Computed values

YScInN3 (space group P3m1), neutral Y-on-In antisite, 24-atom cell, from the pure elements | PBE (remark: doubtful: it includes the strain energy of another functional's geometry) | ΔEf: -3.69 eV
Cr2SbBr2I (space group Pmm2) | rev-vdW-DF2 | atomic volume: 26.5 A^3/atom
Ga2PSb (space group R3m), (11-20) surface, 8.3 Å film | PBE+D4 | EA: 3.93 eV
Mg₃La₃TlGa₂ (space group P3), neutral antisite Ga on the Mg sublattice, 27-atom supercell, elemental reference states | LDA (remark: doubtful: it includes the strain energy of another functional's geometry) | ΔEf: 0.17 eV
ScSbSeSTe, 2D slab | RPBE (remark: doubtful) | ionization potential (IP): 6.02 eV
InTe (space group P6₃/mmc), 2D slab, number of layers: 1 | PET-OMat-S+D3(BJ) (machine-learned potential) | cleavage energy Ecl: 0.31 J/m2
alpha-NaFeO2-type KBiS₂, (11-20) facet, film thickness 10.2 Å | RPBE | EA: 2.96 eV
NbWS₄ (space group Pmmn), neutral vacant W site, 24-atom supercell | PBE+D3(BJ) | mean outward displacement of first-shell atoms from the defect site: 0.068 Å | largest displacement magnitude among host-lattice atoms: 0.122 Å
Sr2TiNbO6 (space group P4/mmm), neutral O vacancy (next to 2 Nb), 30-atom cell | PBE | average DOS within approximately ±0.4 eV of the Fermi level: 0.265 states/eV per atom
L10 PdPt (space group P4/mmm) | EAM (force field) | atomic volume: 14.7 A^3/atom
Mg₂Pb (space group Fm-3m), Al dopant on a Pb site, with 25% aluminum | LDA | average DOS within approximately ±0.4 eV of the Fermi level: 0.251 states/eV per atom
ScAlN₂ (space group P4/mmm), (110) facet, film thickness 8.7 Å | PBE | mean distance to the closest neighbouring atom: 2.079 Å | height difference between the highest and lowest nuclei in the film: 6.593 Å | shortest interatomic contact: 1.981 Å